Simulation summary

ordered Cs2.5K0.5Bi (P-6m2), neutral K vacancy (VK), 32-atom cell, chemical potentials of the pure elements by DFT-PBEsol => formation energy 1.08 eV
Ga2BiSbO8 (Cmmm), neutral Ga-on-Bi antisite (GaBi), 48-atom cell, chemical potentials of the pure elements by DFT-HSE06 (remark: doubtful: it includes the strain energy of another functional's geometry) => formation energy 0.50 eV
WMoCrC3 (P3m1), neutral W-on-Mo antisite (WMo), 24-atom cell, chemical potentials of the pure elements by DFT-HSE06 (remark: doubtful: it includes the strain energy of another functional's geometry) => formation energy -0.06 eV
BaMg7Al5 (Cm), neutral Mg vacancy (VMg) (next to 6 Al, 1 Ba and 7 Mg), 26-atom cell, chemical potentials of the pure elements by PET-OMAD-S (machine-learned potential) => formation energy 1.01 eV
Hf4TiCN4 (I4/m), neutral C-on-N antisite (CN), 30-atom cell, chemical potentials of the pure elements by DFT-PBEsol => formation energy 1.58 eV
ordered Mg0.25Zn0.75Rh (R-3m), neutral Zn vacancy (VZn) (site 2 of 2), 32-atom cell, chemical potentials of the pure elements by PET-OMAD-S (machine-learned potential) => formation energy 3.26 eV
V2Pd9Bi (P4/mmm), neutral Bi-on-vanadium antisite (Bi_V), 24-atom cell, chemical potentials of the pure elements by DFT-PBEsol => formation energy 0.44 eV
LiIO3 (P3), neutral Li vacancy, 30-atom cell, from the pure elements by DFT-r2SCAN => formation energy 5.49 eV
ZrIrIn5 (P4/mmm), neutral Ir vacancy (VIr), 28-atom cell, chemical potentials of the pure elements by MACE-MPA-0 (machine-learned potential) => formation energy 1.15 eV
VRh2Pt (Ama2), neutral Rh vacancy (Vac_Rh) (next to 4 Pt, 4 Rh and 4 V), 32-atom cell, chemical potentials of the pure elements by r2SCAN+SOC (remark: doubtful: it includes the strain energy of another functional's geometry) => formation energy 1.99 eV
TiSn4Se10, neutral Se vacancy (site 5 of 5) in a sheet, 30-atom cell, from the pure elements by DFT-HSE06 (remark: doubtful: it includes the strain energy of another functional's geometry) => formation energy 1.42 eV
CeNiZn (P-62m), neutral Ni vacancy (VNi) (9-fold site), 27-atom cell, chemical potentials of the pure elements by DFT-PBEsol => formation energy 1.25 eV
Hf2TaS4Se2 (P3m1), neutral S vacancy (VS) (site 2 of 4), 36-atom cell, chemical potentials of the pure elements by DFT-HSE06 (remark: doubtful: it includes the strain energy of another functional's geometry) => formation energy 2.17 eV
Sc6ZnGeN8 (P-42m), neutral Zn-on-Sc antisite (ZnSc) (site 3 of 3), 32-atom cell, chemical potentials of the pure elements by SevenNet-0 (machine-learned potential) => formation energy 4.27 eV
PdNiGe (P4/nmm), neutral N interstitial (N_i), 24-atom cell, chemical potentials of the pure elements by DFT-HSE06 (remark: doubtful: it includes the strain energy of another functional's geometry) => formation energy 4.55 eV
Ni6In2N (Fm-3m), neutral In vacancy (VIn), 36-atom cell, chemical potentials of the pure elements by DFT-HSE06 (remark: doubtful: it includes the strain energy of another functional's geometry) => formation energy 2.41 eV
Ag12InAl3 (P4/mmm), neutral Ag vacancy (site 1 of 5), 32-atom cell, from the pure elements by DFT-r2SCAN => formation energy 0.50 eV
YCu4Zn2 (I4/mmm), neutral Y-on-Cu antisite (YCu), 28-atom cell, chemical potentials of the pure elements by DFT-HSE06 (remark: doubtful: it includes the strain energy of another functional's geometry) => formation energy 1.97 eV
In3AlPSb3 (Pmm2), neutral Sb-on-In antisite (SbIn) (site 3 of 3), 32-atom cell, chemical potentials of the pure elements by rMS-RPBEl (remark: doubtful: it includes the strain energy of another functional's geometry) => formation energy 1.60 eV
In7GaP4As4 (Pmm2), neutral P-on-As antisite (next to 4 In), 32-atom cell, from the pure elements by DFT-r2SCAN => formation energy 0.00 eV
K2Li2PbO4 (C2/m), neutral Li self-interstitial (Li_i), 27-atom cell, chemical potentials of the pure elements by DFT-r2SCAN => formation energy -0.37 eV
VPd3Au12 (P4/mmm), neutral vanadium-on-Au antisite (site 2 of 5), 32-atom cell, chemical potentials of the pure elements by DFT-r2SCAN => formation energy -0.47 eV
CsPbBiCl6 (P312), neutral Cl self-interstitial (Cl_i), 27-atom cell, chemical potentials of the pure elements by DFT (LDA) (remark: doubtful: it includes the strain energy of another functional's geometry) => formation energy 0.12 eV
TiAl2Cl8 (C2/c), neutral Al-on-Ti antisite, 44-atom cell, from the pure elements by SevenNet-l3i5+D3(BJ) (machine-learned potential) => formation energy 0.63 eV
Ca2AsH (Cmcm), neutral H interstitial, 32-atom cell, from the pure elements by DFT-r2SCAN => formation energy 1.33 eV
MgSc14Hf (P4/mmm), neutral Sc self-interstitial (Sc_i), 32-atom cell, chemical potentials of the pure elements by r2SCAN+SOC (remark: doubtful: it includes the strain energy of another functional's geometry) => formation energy 1.96 eV
silicon arsenide (SiAs), neutral Si vacancy (VSi) (site 3 of 3) in a sheet, arsenic-rich, 36 atoms/cell by DFT-r2SCAN => formation energy 2.07 eV
Ir2CuZn5 (I4/mmm), neutral Zn vacancy (next to 4 Ir and 8 Zn), 32-atom cell, from the pure elements by DFT-HSE06 (remark: doubtful: it includes the strain energy of another functional's geometry) => formation energy 0.94 eV
HfCu8In3 (P3m1), neutral Cu vacancy (VCu) (site 1 of 4), 36-atom cell, chemical potentials of the pure elements by DFT-r2SCAN => formation energy 1.13 eV
PbCd5Se6 (R3), neutral Se self-interstitial (Se_i), 24-atom cell, chemical potentials of the pure elements by DFT (LDA) (remark: doubtful: it includes the strain energy of another functional's geometry) => formation energy 0.72 eV
Ba3Fe3Si2TaO14 (P321), neutral Fe interstitial, 46-atom cell, from the pure elements by DFT-r2SCAN (remark: not the ground state; doubtful) => formation energy 1.32 eV
Y8BTe4S3 (R-3m), neutral Y vacancy (VY) (6-fold site), 32-atom cell, chemical potentials of the pure elements by PET-OMAD-S (machine-learned potential) => formation energy 2.86 eV